DFT results

vdW-DF3-opt1 run on Al4Mg2Sr3 (010) (C2/m, No. 12), 9.6 Å slab finished: calculated energy band gap = 0.00 eV
HISS run on PbPo2Sn (10-10) (R-3m, No. 166), 8.0 Å slab finished: calculated energy band gap = 0.96 eV